Calculated properties

At the r²SCAN+rVV10 level, AgBi5Se8 [F-43m] shows a CBM effective mass of 0.31 mₑ. According to r²SCAN+U, bismuth manganese scandium oxide (Bi2MnScO6) [C2/c] has a CBM effective mass of 7.30 mₑ. According to r²SCAN+U, manganese titanium oxide (Mn3Ti5O16) [Cm] has a CBM effective mass of 5.00 mₑ. According to r²SCAN+rVV10, PaI4Cl [I4/m] has a CBM effective mass of 9.60 mₑ. According to r²SCAN+U, Ba2NiFe10Sn2O22 [P-3m1] has a CBM effective mass of 3.90 mₑ. According to r²SCAN+U+rVV10, C4H12CoO9 [Cc] has a CBM effective mass of 45.00 mₑ. At the r²SCAN level, MgSnF6 [P312] shows a CBM effective mass of 0.64 mₑ. According to r²SCAN+rVV10, intermetallic CsMnBi [P4/nmm] has a CBM effective mass of 0.44 mₑ.